SiCN2 (Pmn2_1); MS0; harmonic mean of the directional hole effective masses: 0.631 m0; CN–SiN mixing energy (Pnnm endmembers as reference): 260.2 meV/atom
Rb2Na4Ag2S3O (Pm); DFT (PBEsol) (remark: doubtful: it relaxed to a cell whose proportions differ from the given one's by over 8%); harmonic mean of the directional hole effective masses: 3.370 m0; G_H: 5.88 GPa; Young's modulus (Voigt–Reuss–Hill average): 15.85 GPa; highest zone-center phonon frequency of the computed cell: 575.3 cm^-1; RbNa2AgO2–RbNa2AgS2 mixing energy (Pnnm endmembers as reference): 18.12 meV/atom; ν_H: 0.347
InGa2TeSe2 (P3m1); TASK; harmonic mean of the directional hole effective masses: 0.366 m0
Sr4ZnCuO6 (C2/m); AM05 (remark: doubtful); harmonic mean of the directional hole effective masses: 2.203 m0
rubidium silver bismuth chloride (Fm-3m), cell parameters taken from Cs2AgBiCl6; r2SCAN meta-GGA; harmonic mean of the directional hole effective masses: 0.436 m0
Mg2Be3S4Se (Imm2); DFT (PBEsol); harmonic mean of the directional hole effective masses: 0.735 m0; G_H: 32.84 GPa; Young's modulus (Voigt–Reuss–Hill average): 86.01 GPa; ν_H: 0.310; polycrystalline longitudinal elastic wave velocity v_l: 6.714 km s⁻¹
AgHfVO5 (C2/c); DFT-LDA (remark: doubtful); harmonic mean of the directional hole effective masses: 5.151 m0
InZnRhO4 (Imma); r²SCAN+rVV10; harmonic mean of the directional hole effective masses: 2.094 m0
gallium orthotantalate (F-43m); DFT (PBEsol) (remark: doubtful); harmonic mean of the directional hole effective masses: 3.516 m0
Cs3KS2 (P-4m2); r2SCAN meta-GGA; harmonic mean of the directional hole effective masses: 2.214 m0
FrInTe2 (P6_3/mmc); WC; harmonic mean of the directional hole effective masses: 0.467 m0
Be2AsP7 (P1); TM; harmonic mean of the directional hole effective masses: 0.412 m0
KRbH2I4 (I422); DFT-LDA; harmonic mean of the directional hole effective masses: 0.669 m0; G_H: 6.43 GPa; Young's modulus (Voigt–Reuss–Hill average): 16.83 GPa; highest zone-center phonon frequency of the computed cell: 992.7 cm^-1; RbHI2–KHI2 mixing energy (I4/mcm endmembers as reference): 2.687 meV/atom; ν_H: 0.309
Sc2GaAlN4 (P4/mmm); WC (remark: doubtful: the gap is so narrow that the bands may be inverted); harmonic mean of the directional hole effective masses: 0.253 m0
LaLi5F8 (I-4m2); r2SCAN meta-GGA; harmonic mean of the directional hole effective masses: 3.911 m0
SrLaAgSeTe2 (Cmcm); BLYP; harmonic mean of the directional hole effective masses: 0.519 m0